First-principles data

| crystal | symmetry | case | functional | remark | result | experimental value |
|---|---|---|---|---|---|---|
| berndtite (SnS2) | P-3m1 | uniaxial strain ε = +1.6% along [11-20] | DD-RSH-CAM | - | theoretical minimum direct band gap 2.927 eV | unstrained SnS2 (CdI2 type (C6), P-3m1): smallest direct gap 2.88 eV (direct transition, optical absorption) |
| Sr2IrZn | R3m | - | GGA-PBEsol | - | resistivity–mean free path product in the basal plane 17.47 10⁻¹⁶ Ω m²; ρ0λ along c 16.02 10⁻¹⁶ Ω m²; polycrystalline Poisson's ratio ν (Hill average) 0.320 | - |
| Ti5Re3 | P4/mmm | - | GGA-PBEsol | without LO-TO splitting | ω_max(Γ) 330 cm⁻¹ | - |
| Cs2OsO2Br4 | C2/m | - | BEEF-vdW | - | theoretical minimum direct band gap 1.622 eV | - |
| CaAs2O6 | C2/m | - | PET-MAD-S 1.6 (machine-learned potential) | - | incompressibility 35 GPa | - |
| Cd3Zn4Se7 | R3m | +2% isotropic strain within the (0001) plane | r2SCAN+D4 | - | total energy per atom referenced to zero strain 6.318 meV/atom; mean in-plane stress (negative in compression) 1.981 GPa | - |
| Pb3CdSe4 | C2/m | -2.25% isotropic strain within the (010) plane | DFT-LDA | - | mean atomic volume 25.7 Å³/atom | - |
| CaAgCuSi2 | I-4m2 | - | HISS | - | incompressibility 86 GPa | - |